Simulation summary

r2SCAN ΔSCF on r2SCAN+rVV10 geometries gives a surface Zn atom (bonded to 3 O, and to Cl of the adsorbate; 1.3 Å below the adsorbate-free surface's top heavy atom) beside reacted Si2Cl6 (split into Cl5Si2 (on O) and Cl (on Zn)) on ZnO(0001) (wurtzite, hydroxylated, 5.6 bridging OH/nm²) (θ = 0.92 nm⁻²) (remark: its lab check passed, but had no case like this; the slab has an unscreened polarization field; the slab's own field lowers the top's lines by roughly 0.2 eV against the substrate's; other products may be lower) a Zn 2p3/2 BE shift from the substrate signal of 0.35 eV and a Zn 2p3/2 XPS shift due to initial-state effects, measured from the substrate's own peak of 0.26 eV.